Formula; Space group; Case; Functional; Remark; Result
4H-SiC; P63mc; Ir on Si's site, 4H polytype, charge -1, spin 1, on the hexagonal site of Si, about Cs symmetry, nucleus: Ir with 4 C at 2.01 to 2.08 Å, part of the defect and with the most spin; DFT-HSE06; the ground state is unsure; "N↑ − N↓ in the atom's Voronoi cell 0.838 electrons; net s-electron spin within the atom's projector augmented-wave sphere 0.041 electrons; net p-electron spin within the atom's projector augmented-wave sphere 0.041 electrons; Nd↑ − Nd↓ in the atom's PAW sphere 0.595 electrons"
monoclinic hafnium oxide; -; Pb_Hf, charge -1, spin 1/2, about C1 symmetry, nucleus: Hf with 7 O at 1.99 to 2.25 Å, 3.93 Å from the atom with the most spin; DFT-HSE06; this charge is never the stable one; "N↑ − N↓ in the atom's Voronoi cell 0.008 electrons; Nd↑ − Nd↓ in the atom's PAW sphere 0.008 electrons"
aluminum nitride (AlN); -; nearest-neighbor V_Al–Ge_Al pair, charge +1, spin 3/2, about Cs symmetry, nucleus: Al with 4 N at 1.87 to 1.89 Å, 1.88 Å from the atom with the most spin, mean of 2 alike; DFT-HSE06; -; "N↑ − N↓ in the atom's Voronoi cell 0.000 electrons; net s-electron spin within the atom's projector augmented-wave sphere -0.003 electrons; net p-electron spin within the atom's projector augmented-wave sphere -0.005 electrons; Nd↑ − Nd↓ in the atom's PAW sphere 0.004 electrons"
zircon-type hafnium silicate; -; nearest-neighbor F_O–B_Si pair, charge +1, spin 1/2, about Cs symmetry, nucleus: Hf with 8 O at 2.04 to 2.38 Å, 2.38 Å from the atom with the most spin; DFT-HSE06; -; "N↑ − N↓ in the atom's Voronoi cell -0.006 electrons; net p-electron spin within the atom's projector augmented-wave sphere -0.001 electrons; Nd↑ − Nd↓ in the atom's PAW sphere -0.005 electrons"